Computed values

crystal	symmetry	case	method	remark	result
thermal ALD of Al3Ti on Al-terminated Al3Ti(110) from Ti(CH3)Cl3, then Al(N(CH3)2)3, then H2	-	doses: 10 Pa for 2 s then 100 Pa for 10 s then 100 Pa for 10 s, with 5 s purges	a mean-field microkinetic model on RPBE//rev-vdW-DF2 (worse than guessing on published processes)	this model missed its lab check; growth from the precursor alone may be false; the model has no sink for the precursor's carbon, so any that stays limits growth; saturation is unsure, as dense layers rebuild the surface; self-limited growth, off the film's composition, with solid TiC favoured	net Al growth per cycle (400 °C) 0.45 atoms/nm²; net Ti growth per cycle (400 °C) 1.2 atoms/nm²
Ir(Me-amd) adsorbed on Si-terminated IrSi(011) (axes b < a < c) precovered with 15.3 Si per nm²	-	1.57 nm² cell, Me-amd: N,N'-dimethylacetamidinate	rev-vdW-DF2	the surface itself rearranges; the layer rearranges into a higher form than its reference, and a lower one may exist; the layer is metastable	net Bader charge on the adsorbate -2.04 e; work function change on adsorption -1.05 eV; highest harmonic wavenumber of the adsorbate 3077 cm-1
reaction MoCp2* → Mo(Cp)* + (Cp)* on Si-terminated hexagonal MoSi2(10-11)	-	-	rev-vdW-DF2	-	Mo-C distance in the transition state (breaking bond) 3.27 Å; magnitude of the transition state's imaginary frequency (rigid slab) 87 cm-1; net Bader charge on the adsorbate in the transition state -0.38 e; zero-point correction to the forward barrier -0.02 eV
amorphous Al<sub>2</sub>O<sub>3</sub> sandwiched between TiN(001) electrodes with 5.2 additional O atoms/nm²	-	O atom (bonded to 4 Al at 1.84 to 2.18 Å; 2.9 Å from the defect's centre; 5.0 Å into the amorphous Al2O3 from the electrode's outer plane) at an O vacancy (2.1 Å into the amorphous Al2O3 from the electrode's outer plane) in a stack	PBEsol ΔSCF on r2SCAN geometries	atoms' shifts narrowly missed their lab check; one small model of the interface; the stack has a lower, rebuilt form; the oxide's binding energies are probably too high	core-level O 1s binding energy (from the Fermi level, calibrated to one measured line) 532.52 eV
zinc blende GaAs	-	pair made of substitutional Si on the Ga site and a H interstitial, lowest-energy configuration for each charge state	hybrid DFT (HSE06)	the pair may not be bound	transition level above valence band (+2/0) 0.27 eV; pressure coefficient of the transition level's height above the valence band (+2/0) -42 meV/GPa; pressure coefficient of the transition level's depth below the conduction band (+2/0) 160 meV/GPa
alpha-Al2O3	R-3c	Cl on O's site next to N on O's site, charge +1, spin 1/2, about C1 symmetry	r2SCAN on HSE06 geometries	-	net spin on all the Al atoms 0.03 electrons; net spin on all the Cl atoms 0.06 electrons; net spin on all the N atoms 0.80 electrons; net spin on all the O atoms 0.12 electrons
Ga-Zn-O in the amorphous phase (Ga:Zn at. ratio 2:1)	-	Ga atom (bonded to 4 O; 2.88 Å from the defect) at an O vacancy holding one H (charge +1; as H on metal; the missing O was bonded to 2 Ga and 1 Zn; nearest metals Ga at 1.7 Å, Zn at 3.0 Å, Ga at 3.0 Å, Ga at 3.2 Å and Ga at 3.5 Å)	LAK on r2SCAN geometries	such values missed their lab check; a learned potential made the glass; includes a lasting rearrangement of the glass	quadrupole coupling C_Q of ⁷¹Ga 15.1 MHz
α-cristobalite SiO2(101) with 4.9 single silanols per nm²	-	N atom (in C12H29HfN3; bonded to 2 C and Hf; N-C 1.38 to 1.46 Å, N-Hf 2.10 Å) of the adsorbed product of the step O-Hf(NEt2)3* + H → O-Hf(NEt2)2(NEtCHMe)* + H2 (earlier: Hf(NEt2)4 binds at O-H and loses NEt2 as HNEt2), coverage 0.61 per nm²	PBEsol ΔSCF on r2SCAN+rVV10 geometries	not checked against measurements; the product may have lower forms	core-level N 1s binding-energy shift (relative to N bonded to 2 C and Hf in gaseous Hf(NEt2)4) 0.83 eV
paraguanajuatite (Bi<sub>2</sub>Se<sub>3</sub>)	-	substitutional Ge on the Se site, Wyckoff 6c, CN = 3 (Bi), d<sub>avg</sub> = 2.85 Å, growth conditions minimizing the formation energy, with μ_Ge − μ_Ge(element) = 0 eV and μ_Se − μ_Se(element) = -0.73 eV	r2SCAN+rVV10 with HSE06 band edges	not checked against measurements	formation energy with Fermi level at valence band top (charge +4) -0.31 eV; formation energy with Fermi level at valence band top (charge +3) 0.13 eV; formation energy with Fermi level at valence band top (charge +1) 1.46 eV; formation energy with Fermi level at valence band top (charge 0) 1.52 eV; formation energy with Fermi level at valence band top (charge -1) 2.09 eV; formation energy with Fermi level at valence band top (charge -2) 2.75 eV
Mo_i in amorphous Sc<sub>2</sub>O<sub>3</sub>	-	q = +4 e, averaged over the simulation cells	DFT (r2SCAN)	a learned potential made the glass	Bader charge of Mo (at the start of migration) 2.27 e; net spin moment (at the start of migration) 2 μB; distance from Mo to its nearest atom (at the start of migration) 1.99 Å; strain energy of the glass (at the start of migration) 8.04 eV
monoclinic ZrO<sub>2</sub>	P2<sub>1</sub>/c, #14	substitutional La on the Zr site, spin-polarized, total moment 2 μB at charge state +1 and 1 μB at charge state 0	hybrid DFT (HSE06)	the same atoms are lower as another defect	mass-weighted displacement ΔQ between the charge states (+1/0) 2.60 amu^½ Å; largest displacement of an atom between the charge states (+1/0) 0.37 Å
(0001) face of beta-Si<sub>3</sub>N<sub>4</sub> carrying 6.0 NH<sub>2</sub> sites and 6.0 NH sites per nm²	-	band of the less bonded N-H stretch of hydrogen-bonded NH2 bonded to Hf and Si (one mode per cell) at the reacting site before the step N-HfCl3* + N2H4 → N-HfCl2(NHNH2)* + HCl (earlier: HfCl4 binds at N-H and loses Cl as HCl), cell area 1.5 nm²	r2SCAN+rVV10	such values missed their lab check in r2SCAN+rVV10	harmonic wavenumber 3474 cm-1; harmonic wavenumber with D in place of H 2543 cm-1
In-Ga-O in the amorphous phase (In:Ga at. ratio 1:2)	-	O atom (bonded to 2 In and 1 Ga; 2.90 Å from the defect) at an O vacancy holding one H (charge +1; as H on metal; the missing O was bonded to 2 In and 1 Ga; nearest metals Ga at 1.7 Å, In at 2.1 Å, In at 2.3 Å, Ga at 3.4 Å and Ga at 3.5 Å)	DFT (r2SCAN)	such values missed their lab check; a learned potential made the glass	quadrupole coupling C_Q of ¹⁷O 4.74 MHz; field-gradient asymmetry η 0.52
CH<sub>3</sub>OH* → CH<sub>3</sub>* + OH* on Ru(0001) precovered with 5.9 Cl atoms/nm²	-	surface cell area 1.02 nm²	harmonic transition-state theory on optB88-vdW//rev-vdW-DF2	the same calculation in rev-vdW-DF2 missed its lab check on clean surfaces' barriers	log10 of the forward rate constant in s⁻¹ (200 °C) -7.2; log10 of the forward rate constant in s⁻¹ (300 °C) -3.6; log10 of the forward rate constant in s⁻¹ (400 °C) -1.1; log10 of the backward rate constant in s⁻¹ (300 °C, per site at unit coverages) -5.1; log10 of the reaction probability per collision from the gas (300 °C, if the layer doesn't block it) -12.1
gaseous Mn(C17H29)(C13H23) (C17H29 has SMILES CC(C)(C)c1cc(C(C)(C)C)[c-](C(C)(C)C)c1, C13H23 has SMILES C=C(C=C([CH2-])C(C)(C)C)C(C)(C)C)	-	from the crystal with space group P21/c, 4 formula units per primitive cell	rev-vdW-DF2	-	dipole moment 0.66 D; mean Mn-C bond length 2.288 Å
the first intermediate in the aqueous cleavage of the Ga-O bond of Ga(OH)2(H2O)-OSn(OH)3 (a cluster model of an oxide of In, Ga, Zn or Sn, such as IGZO or ITO) by HF2⁻	-	3 further explicit waters, etchant at 1 mol/L, a path on which the metal first binds the new group; at this point: with the bond whole and a new group other than water on the metal	B3LYP-D4/C-PCM	-	Ga-O distance (bond to the leaving group) 1.972 Å; Ga-F distance (new bond) 1.894 Å; angle between the new bond and the bond to the leaving group 88 degrees